DFT results

Within DFT (r2SCAN), BaCaPtO3 in C2/m is found to have a volume of 15.4 A^3/atom.